Calculated properties

We ran HSE06 on r2SCAN geometries on an In atom (neighbours O at 2.13, 2.14, 2.14, 2.15, 2.39 and 2.57 Å; nearest metal Ga at 3.00 Å; 4.71 Å from the defect) at an O vacancy (charge +1; the missing O was bonded to 1 Ga and 2 Zn; nearest metals Ga at 1.6 Å, Zn at 2.0 Å, Zn at 2.4 Å, Ga at 2.7 Å and Ga at 2.7 Å) in amorphous InGaZnO4 (cooled at 270 K/ps) (remark: not checked against measurements; a learned potential made the glass; this method's Ga and In couplings were 30 to 70% too small in two measured radicals; the isotropic part lacks core polarization; this form is never the stable one in HSE06) and found that its isotropic ¹¹⁵In hyperfine coupling is 47.6 MHz, its principal ¹¹⁵In hyperfine value (smallest in size) is 46.5 MHz, its principal ¹¹⁵In hyperfine value (middle in size) is 46.5 MHz and its principal ¹¹⁵In hyperfine value (largest in size) is 49.7 MHz.